Within HSE06, As2O3 (arsenic(III) oxide) (P31c) is found to have a computed minimum direct energy gap of 4.090 eV. Experimentally, As2O3 (monoclinic, P21/c) has a band gap of 4.0 eV.